DFT results

## InSbS3 (C2/m, No. 12), two-dimensional (2D) nanosheet, 2 monolayers
TASK results
conduction band minimum below the vacuum level: 4.12 eV

## UCo (I213, No. 199)
r2SCAN+rVV10 results
calculated gap between the highest occupied and lowest unoccupied levels: 0.000 eV

## HfVGe (Fmmm, No. 69)
LDA results
density of states within about 0.4 eV of the Fermi energy: 0.600 states/eV per atom

## VIr2Se6 (C2/m, No. 12)
SevenNet-0 (machine-learned potential) results
Debye temperature Θ_D from the average sound velocity: 229.8 K

## (101) Ca3Ag2Zn surface (P4/mmm, No. 123), film thickness 6.9 Å
PET-MAD-S 1.6 (machine-learned potential) results
surface energy σ: 0.87 J/m2

## Sc3PtC (Imma, No. 74), neutral platinum on the scandium site (15-fold site), 30-atom host supercell
LDA results
density of states within about 0.4 eV of the Fermi energy: 0.726 states/eV per atom

## lithium tetraborate (Li2B4O7) (I41cd, No. 110), substitutional arsenic on the oxygen site (site 3 of 4), 1 of 28 replaced
DSH results
calculated gap between the highest occupied and lowest unoccupied levels: 4.590 eV
net spin magnetic moment per cell: 1 Bohr magnetons
largest single-site spin moment (m_max): 0.257 Bohr magnetons

## Mg2ZnSb2 (P3m1, No. 156), substitutional gallium on the zinc site, 1 of 9 replaced
LDA results
remark: doubtful: it includes the strain energy of another functional's geometry
substitution energy E_sub: 0.10 eV

## Hf3VC2As2 (P3m1), neutral Hf vacancy (site 1 of 3), 32-atom cell, from the pure elements
r2SCAN+SOC results
remark: doubtful: it includes the strain energy of another functional's geometry
formation energy: 5.18 eV

## Ga5Al2Sb7 (I-4m2, No. 119), substitutional germanium on the antimony site (site 4 of 4), 1 of 14 replaced
N12 results
remark: doubtful: it includes the strain energy of another functional's geometry
substitution energy E_sub: 0.72 eV

## CoAs2O6 (P-31m), (10-11) surface, 9.1 Å film
r2SCAN+rVV10 results
remark: not the ground state
conduction band minimum below the vacuum level: 5.19 eV

## ordered K0.5Na1.5O (Imma, No. 74)
LMBJ results
remark: doubtful
harmonic mean of the directional hole effective masses: 7.569 m_e

## (010) CoSn4 surface (Ccce, No. 68), film thickness 11.5 Å
r²SCAN results
remark: doubtful: this method may have relaxed the cell to another structure than the given one
surface energy σ: 0.54 J/m2

## SnGa2O4 (Ama2), neutral He interstitial, 42-atom cell, from the pure elements
LDA results
remark: doubtful: it includes the strain energy of another functional's geometry
formation energy: 0.15 eV

## WAlO4 (C2/m, No. 12), substitutional lead on the tungsten site, 1 of 8 replaced
HSE06 results
calculated largest energy gap near the Fermi level: 2.230 eV
calculated gap between the highest occupied and lowest unoccupied levels: 2.230 eV

## (010) BaScAuSe3 surface (P21/m, No. 11), film thickness 10.2 Å
HISS results
conduction band minimum below the vacuum level: 3.51 eV

## La6NiSn2 (P31m, No. 157)
r2SCAN+SOC results
remark: doubtful: the cell's symmetry or starting geometry may have kept it from a lower structure
density of states within about 0.4 eV of the Fermi energy: 1.088 states/eV per atom

## Ti6Bi2P, (10-10) thin film, about 12 Å thick, orientation given in the ordered crystal's axes, with tantalum in place of the outermost titanium
v2-sregTM results
density of states within about 0.2 eV of the Fermi energy: 0.787 states/eV per atom

## Zn7Ga3 (P-1, No. 2)
GGA-PBEsol results
density of states within about 0.2 eV of the Fermi energy: 0.281 states/eV per atom
Hill shear modulus: 16.76 GPa
Hill-averaged Young's modulus: 46.77 GPa
ν_VRH: 0.395
longitudinal wave velocity of the polycrystalline aggregate: 3.647 km s⁻¹
v_t (polycrystal): 1.518 km s⁻¹

## FeNi4Al3 (Cmmm)
GGA-PBEsol results
remark: not the ground state
bulk modulus K: 178 GPa

## HgZn3STe3 (P3m1)
Stillinger-Weber (force field) results
Hill shear modulus: 22.00 GPa
Hill-averaged Young's modulus: 59.18 GPa
C11: 95.03 GPa
C12: 52.06 GPa
C13: 45.01 GPa
C33: 97.51 GPa

## Ti2WB2 (P4/mbm, No. 127)
r2SCAN+D3(BJ)-ATM results
calculated band-gap energy: 0.00 eV

## BaRuSbO6 (P312), neutral H interstitial, 27-atom cell, from the pure elements
SevenNet-l3i5 (machine-learned potential) results
formation energy: -0.58 eV

## Cs2HOCl, (010) thin film, about 9 Å thick, orientation given in the ordered crystal's axes, with rubidium in place of the outermost cesium
GGA-PBEsol results
valence band maximum below the vacuum level: 4.76 eV

## Sc2GeS (R-3m, No. 166), substitutional chlorine on the sulfur site, 1 of 7 replaced
GGA-PBEsol results
substitution energy E_sub: 0.91 eV

## Cs2N3Br (P4/mbm, No. 127), neutral nitrogen vacancy (2-fold site), 24-atom host supercell
r²SCAN results
net spin magnetic moment per cell: 1 Bohr magnetons
largest single-site spin moment (m_max): 0.187 Bohr magnetons

## Al2CS (I-42d), (110) surface, 7.1 Å film
GGA-PBEsol results
conduction band minimum below the vacuum level: 3.80 eV

## Sr2Ir, (110) thin film, t ≈ 8 Å, outermost Ir atoms replaced with Co
PBEsol+SOC results
workfunction: 2.77 eV

## Y3Pd2Al (P4/mmm, No. 123)
PET-OMAD-S (machine-learned potential) results
average volume per atom: 21.5 Å^3/atom

## (11-20) K4MgCdSn2 surface (P-6m2, No. 187), film thickness 5.2 Å
HSE06 results
calculated direct band gap: 0.666 eV

## Sn3Pt2S10 (C2/m, No. 12), two-dimensional (2D) nanosheet, 2 monolayers
r2SCAN+rVV10 results
electron effective mass m*: 0.90 m_e

## (11-20) CaBi2O6 surface (P-31m, No. 162), film thickness 11.1 Å
TPSS results
valence band maximum below the vacuum level: 7.15 eV